First-principles data

nickel disilicide (NiSi2) (Fm-3m), vacancy-mediated Rh diffusion, Ni-site substitutional–vacancy pair, vacancy also on the Ni site | DFT (r2SCAN) (remark: this method missed its lab check; an upper bound) | extrinsic diffusion activation energy (fixed vacancy concentration) 4.19 eV
Mo(110) slab with a p(2×1) array of O adatoms in threefold-coordinated hollows (½ monolayer), C atom (in C3H8N; bonded to 2 H, N and C) of reacted Zr(NEtMe)4 (split into C9H24N3Zr (on Mo and O) and C3H8N (on Mo)), adsorbed at an areal density of 0.55/nm² | r2SCAN ΔSCF on r2SCAN+rVV10 geometries (remark: not checked against measurements; other products may be lower) | core-level C 1s binding-energy shift (relative to C bonded to 2 H, N and C in gaseous Zr(NEtMe)4, after adding the adsorbate-free surface's work function) -0.50 eV | initial-state part of the C 1s shift (relative to C bonded to 2 H, N and C in gaseous Zr(NEtMe)4, after adding the adsorbate-free surface's work function) 1.66 eV | final-state (screening) part of the C 1s shift (relative to C bonded to 2 H, N and C in gaseous Zr(NEtMe)4, after adding the adsorbate-free surface's work function) -2.16 eV
2H-phase WSe2 (P63/mmc) with 2.08% Cl-for-Se substitution (dopant concentration 6.7×10²⁰ cm⁻³), layered bulk crystal, periodic neutral dopants, pristine r2SCAN+rVV10 cell, no SOC | TASK on r2SCAN+rVV10 geometries (remark: not checked against measurements) | number of conduction electrons per impurity atom 1
a-InGaZnO (In:Ga:Zn = 5:1:6), Zn atom (neighbours O at 1.97, 1.99 and 2.05 Å; H at 1.64 Å; nearest metal Zn at 2.83 Å; 1.64 Å from the defect) at interstitial H (charge -1; as H on metal; nearest metals Zn at 1.6 Å, In at 2.0 Å, In at 3.3 Å, In at 3.3 Å and Zn at 3.4 Å) | HSE06 on r2SCAN geometries (remark: such values missed their lab check; a learned potential made the glass; usually not the lowest form at this charge) | ⁶⁷Zn quadrupole coupling constant (C_Q) -16.6 MHz | EFG tensor asymmetry 0.84
zinc-blende gallium phosphide (F-43m), Mg-O pair (Mg_{Ga}–O_{P}), charge 0, C3v symmetry, local vibrational mode: the 2nd highest of 2, 2-fold degenerate, in a phonon gap | RPBE at r2SCAN's lattice (remark: its lab check passed, but had no case like this; the cell may be too small) | harmonic vibrational frequency (64-site supercell, single k-point) 280 cm⁻¹
P-4m2 phase of GaAlAs2 in which zinc substitutes for 12.5% of the gallium atoms (1.4×10²¹ dopants per cm³), ordered alloy, neutral dopants in a periodic supercell, undoped r2SCAN lattice parameters, without SOC | LAK on r2SCAN geometries (remark: the same calculation in HSE06 missed its lab check) | calculated band gap change of the undoped host at the same hole concentration in a jellium background 0.018 eV | absorption-edge upshift ΔE (undoped host + jellium, same hole concentration p) 0.340 eV | hole effective mass from the plasma frequency (undoped host in jellium, same p) 0.529 m0 | ħω_p (unscreened, undoped host with jellium background, equal hole density) 1.89 eV
a-GaZnO (Ga:Zn = 1:1), O atom (bonded to 3 Ga and 1 Zn at 1.83 to 2.21 Å), melt-quench model no. 3, without defects | LAK on r2SCAN geometries (remark: such values missed their lab check; a learned potential made the glass; the sign means little, as η is near 1) | ¹⁷O C_Q -2.88 MHz
hydroxylated β-Ga2O3(010) with a terminal-OH coverage of 5.8 per nm² and a bridging-OH coverage of 5.8 per nm², reaction O-Sn(iPr)(NMe2)2* + H2O → O-Sn(iPr)(NMe2)(OH)* + HNMe2 (co-reactant's ligand exchange; following O-H* + Sn(iPr)(NMe2)3 → O-Sn(iPr)(NMe2)2* + HNMe2; the grafted Sn is bonded to one O and two OH of the surface), periodic surface cell, 1.37 nm² | r2SCAN+rVV10 (remark: not checked against measurements; other bonds change too; the reference surface relaxed to a lower form) | reaction energy from separated reactants to separated products 0.28 eV | product desorption energy 0.81 eV
an α-In2Se3-type monolayer of Al2Te3, uniform polarization reversal at fixed lattice, starting with the fourfold metal below and sixfold above, s is the path length over all atoms | r2SCAN+rVV10 (remark: not checked against measurements) | Δz of the middle anion above the metals' average at s = 2.07 Å 0.13 angstrom | Δz of the middle anion above the metals' average at s = 2.32 Å 0.07 angstrom | Δz of the middle anion above the metals' average at s = 2.61 Å 0.00 angstrom
slab of Ge(111) whose top-layer atoms are each capped with one H, etch step (*Ge)SiCl3 + HF(g) + H2O(g) → *GeH + H2O(g) + SiCl3F(g) (HF breaking the last Si-Ge back bond, with H2O as the proton's relay), supercell cross-section 1.25 nm² | HSE06-D3(BJ)//r2SCAN+rVV10 (remark: not checked against measurements) | co-adsorption energy of the two reactant molecules (negative if bound) -0.75 eV | reaction energy from separated reactants to separated products -0.46 eV | ΔE_rxn from isolated reactants to adsorbed products (before desorption) -0.96 eV | energy required to desorb both gaseous products 0.50 eV
amorphous HfO2 layer between (001)-oriented TaN electrodes with an additional 4.8 oxygen atoms per square nanometre, interstitial H (1.8 Å into the amorphous HfO2 from the electrode's outer plane; nearest its centre are H at 0.0 Å, Ta at 1.8 Å and Hf at 2.0 Å) in a stack | PBEsol on r2SCAN geometries (remark: atoms' shifts narrowly missed their lab check; one small model of the interface; the stack has a lower, rebuilt form) | initial-state contribution to the defect-induced Ta 4f binding-energy shift of an atom 1.8 Å from the defect's center -0.18 eV | initial-state contribution to the defect-induced Hf 4f binding-energy shift of an atom 2.0 Å from the defect's center -0.09 eV | initial-state contribution to the defect-induced O 1s binding-energy shift of an atom 2.1 Å from the defect's center -0.26 eV | initial-state contribution to the defect-induced O 1s binding-energy shift of an atom 2.2 Å from the defect's center -0.32 eV | initial-state contribution to the defect-induced O 1s binding-energy shift of an atom 2.3 Å from the defect's center -0.14 eV | initial-state contribution to the defect-induced N 1s binding-energy shift of an atom 2.4 Å from the defect's center 0.03 eV
a-InGaZnO (In:Ga:Zn = 1:4:1), Ga atom (neighbours O at 1.84, 1.88, 1.93, 1.94 and 2.17 Å; nearest metal Zn at 2.90 Å; 2.62 Å from the defect) at interstitial H (charge +1; as a hydroxyl; nearest metals Zn at 2.5 Å, Ga at 2.5 Å, Ga at 2.6 Å, Zn at 2.6 Å and Ga at 2.7 Å) | HSE06 ΔSCF on r2SCAN geometries (remark: not checked against measurements; a learned potential made the glass; without the cell's charged background, about 0.2 eV higher per unit of positive charge) | Ga 2p core-level binding energy shift relative to the Ga average in the defect-free film 0.23 eV